First-principles data

## formation of Sc(SiHCl2)Cl2 from ScCl3 and SiHCl via gas-phase insertion
ωB97X-D3(BJ) results
remark: a species has a lower isomer; the bond is only partly broken in the product
partial charge on the product's scandium atom (Hirshfeld scheme): 0.49 e
partial charge on the product's silicon atom (Hirshfeld scheme): 0.20 e